With r2SCAN, we obtain for Co2NiCuN (space group P4/mmm) a quadrupole coupling size (Ni) of 17.7 MHz, a highest NQR line (Ni) of 8.83 MHz, a field gradient Vzz (Cu) of 0.21 ×10²¹ V/m², a field gradient's asymmetry (Cu) of 0.00, a quadrupole coupling size (Cu) of 1.11 MHz and a highest NQR line (Cu) of 0.555 MHz.
Calculations on SrMg5Si2 (space group Immm) with r2SCAN yield an interband ε2 (0.5 eV) of 19, an interband ε2 (0.75 eV) of 24, an interband ε2 (1 eV) of 23, an interband ε2 (1.25 eV) of 21, an interband ε2 (1.5 eV) of 18 and an interband ε2 (2 eV) of 24.